[VOF(OH)3]²⁻(aq), distorted square pyramidal, doublet; B3LYP-D4/C-PCM with no outer waters; V–F bond length: 1.948 angstrom; V–O bond length for the oxo ligand: 1.640 angstrom; shortest bond distance r(V–OH): 1.938 angstrom; max. vanadium–hydroxide bond length r(V–OH): 1.952 angstrom